Calculated properties

- CaPtH4, (001) film, about 10 Å thick (on the ordered crystal's own axes), with Cl for the outermost H: r²SCAN N(E) within ~0.2 eV of E_F 0.255 states/eV per atom
- orthorhombic AlV3N [No. 63]: GGA-PBEsol N(E) within ~0.4 eV of E_F 0.814 states/eV per atom, G_Hill 88.10 GPa, Hill-averaged Young's modulus 229.0 GPa, ν (Hill average) 0.299, longitudinal wave velocity of the polycrystalline aggregate 7.503 km s⁻¹, aggregate shear-wave velocity V_S 4.014 km s⁻¹
- trigonal ZnCd7Se5Te3 [No. 156], neutral Te-on-Se antisite defect (site 3 of 5), 48-atom supercell, referenced to the pure elements: MACE-MPA-0 (machine-learned potential) energy of formation 0.32 eV
- tetragonal ScRbO2 [No. 122], Ti substituting for Sc, substituted fraction x = 1/8: r²SCAN cell length a 6.014 angstrom, c 8.287 angstrom, average bond length at the dopant site (4 nearest neighbors) 1.912 angstrom, relative variation of the volume per atom -1.472 %
- PtRh8, (110) slab, t_film ≈ 11 Å, surface ∥ parent {100}_cubic, outermost Rh → Ir: r²SCAN WF 5.72 eV
- cubic ordered ScSe0.25S0.75 [No. 221], Hf substituting for Sc (next to 6 S), substituted fraction x = 1/16: HSE N(E) within ~0.4 eV of E_F 0.446 states/eV per atom
- Ca9Ag18Cd2Ga16 [I4mm], close pair: r²SCAN (remark: doubtful) defect pairing energy (negative when pairing is favourable) -0.061 eV
- tetragonal Ni3Ta2 (100) [No. 129], film 6.3 angstroms in thickness: r²SCAN WF 4.21 eV
- SrNiO3 [P63mc], (10-10) surface, 4.6 Å film: GGA-PBEsol conduction band minimum below the vacuum level 2.92 eV
- Ti6FeIn2 [P-62m], neutral Ti interstitial, 27-atom cell: GGA-PBEsol N(E) within ~0.4 eV of E_F 1.156 states/eV per atom
- monoclinic gallium(III) selenide [No. 12]: r2SCAN+D3(BJ) cell length a 13.48 angstrom, b-axis length 3.691 angstrom, c 10.17 angstrom
- Bi2CaS4, atomically thin sheet: r²SCAN conduction band minimum below the vacuum level 4.78 eV
- tetragonal Nb5Te4 [No. 87], Al substituting for Nb (7-fold site), dopant: Al, 6.67%: r²SCAN (remark: doubtful: the cells may differ in a second way, such as a distortion that only some of them made, so their differences needn't come from the stated change) cell length a 10.19 angstrom, c 4.116 angstrom, average bond length at the dopant site (7 nearest neighbors) 2.859 angstrom, relative variation of the volume per atom 6.590 %
- monoclinic AlPd8Fe2 [No. 12]: PBEsol+DMFT max. long-lived d moment (PM state) 2.929 Bohr magnetons, max. d-shell μ_inst 3.043 Bohr magnetons
- hexagonal Sn3CoIr2Sc3 [No. 189], Zr substituting for Sc, substituted fraction x = 1/9: HSE substitutional energy -0.03 eV
- orthorhombic ZnAg2Sc (010) [No. 63], film 10.2 angstroms in thickness: r²SCAN WF 3.48 eV
- orthorhombic Au5Cr3 [No. 65]: HSE (remark: not the ground state) N(E) within ~0.4 eV of E_F 0.291 states/eV per atom, spin polarization near the Fermi level 11.93 %, maximum spin magnetic moment on a single atom 4.148 Bohr magnetons
- BaCa [P4/nmm]: WC (remark: doubtful: it includes the strain energy of another functional's geometry) formation enthalpy 0.03 eV/atom
- tetragonal RhTa (101) [No. 123], film 13.7 angstroms in thickness: r²SCAN specific surface energy 2.39 J/m²
- hexagonal PtRu5 [No. 187]: PET-OMAD-S (machine-learned potential) compression modulus 308 GPa
- tetragonal Zn2Hg2MgSe5 (100) [No. 119], film 4.2 angstroms in thickness: HISS (remark: doubtful: it includes the strain energy of another functional's geometry) specific surface energy 0.26 J/m²
- tetragonal SnNa4Se4 (101) [No. 114], film 10.8 angstroms in thickness: DFT-LDA calculated E_g 1.59 eV [experimental value: bulk SnNa4Se4 (tetragonal): band gap = 2.17 eV (single crystal)]
- hexagonal AuMgBa [No. 187], K substituting for Ba, substituted fraction x = 1/8: r2SCAN+SOC substitutional energy 0.86 eV
- hexagonal CuCaSb (11-20) [No. 194], film 8.8 angstroms in thickness: GGA-PBEsol conduction band minimum below the vacuum level 3.23 eV
- monoclinic PdCoY4 (001) [No. 15], film 5.1 angstroms in thickness: GGA-PBEsol N(E) within ~0.2 eV of E_F 0.923 states/eV per atom
- tetragonal AlB2As3 [No. 119], Pb substituting for Al, substituted fraction x = 1/9: HSE substitutional energy 3.50 eV
- tetragonal RhRu3Y2Si4 [No. 115], neutral Rh-on-Ru antisite defect (site 3 of 3), 30-atom supercell, referenced to the pure elements: HSE (remark: doubtful: it includes the strain energy of another functional's geometry) energy of formation -0.57 eV
- orthorhombic Cs4Au2AsBi [No. 38], Ge substituting for Bi, substituted fraction x = 1/4: LC-ωPBE calculated largest eigenvalue gap in the neighborhood of the Fermi level 5.490 eV, calculated energy separation between the highest filled and lowest empty states 5.490 eV, net μ_spin per cell 1 Bohr magnetons, maximum spin magnetic moment on a single atom 0.239 Bohr magnetons
- tetragonal Ga2Zr2Hf (100) [No. 127], film 10.8 angstroms in thickness: optB88-vdW calculated E_g 0.00 eV
- Mg2CdHgTe4 [I-4], neutral Mg vacancy (site 2 of 2), 32-atom cell, from the pure elements: PET-OMat-S (machine-learned potential) energy of formation 3.26 eV
- K2NiF4-type dicalcium silicate, W substituting for Ca, substituted fraction x = 1/10: r²SCAN net μ_spin per cell 2 Bohr magnetons
- tetragonal triuranium silicide (101) [No. 140], film 7.3 angstroms in thickness: GGA-PBEsol WF 3.43 eV